Calculated properties

Task: estimate the r2SCAN with independent particles and HSE06's gap, where absorption reaches 1 per μm result for BaSi$_{6}$ON$_{8}$ (Imm2, #44) (gap: HSE06, wavelength: 589, thickness: 500) (remark: by direct transitions alone, 0.29 eV above the indirect gap).
Answer: photon energy at which absorption reaches 1 per μm 5.94 eV

Q: What does an independent-particle absorption spectrum (r2SCAN, shifted to HSE06's gap) give for V$_{3}$MoO$_{6}$ (R3, #146) (remark: by direct transitions alone, 0.27 eV above the indirect gap)?
A: The photon energy at which absorption reaches 1 per μm is 1.80 eV.

Task: estimate the r2SCAN with independent particles and r2SCANh's gap, where absorption reaches 1 per μm result for Cu$_{2}$SiSe$_{3}$ (Cc, #9) (gap: own, wavelength: 589, thickness: 500).
Answer: photon energy at which absorption reaches 1 per μm 1.48 eV

Task: estimate the r2SCAN+rVV10 with independent particles and HSE06's gap, where absorption reaches 1 per μm result for InSbS$_{4}$ (P2/m, #10) (remark: by direct transitions alone, 0.48 eV above the indirect gap).
Answer: photon energy at which absorption reaches 1 per μm 1.60 eV

Task: estimate the r2SCAN with independent particles and HSEsol's gap, where absorption reaches 1 per μm result for stannite-type Cu$_{2}$CdSiTe$_{4}$ (gap: own, wavelength: 589, thickness: 500).
Answer: photon energy at which absorption reaches 1 per μm 1.38 eV

Q: What does r2SCAN with independent particles and r2SCANh's gap, where absorption reaches 1 per μm give for Cu2CdSiSe4 (Pmn21) (gap: own, wavelength: 589, thickness: 500)?
A: The photon energy at which absorption reaches 1 per μm is 1.64 eV.

Task: estimate the r2SCAN with independent particles and HSE06's gap, where absorption reaches 1 per μm result for La3YO6 (R-3) (remark: 0.34 eV above the gap).
Answer: photon energy at which absorption reaches 1 per μm 5.72 eV

Q: What does r2SCAN with independent particles and r2SCANh's gap, where absorption reaches 1 per μm give for YAsTe (Pnma, #62) (gap: own, wavelength: 589, thickness: 500)?
A: The photon energy at which absorption reaches 1 per μm is 0.69 eV.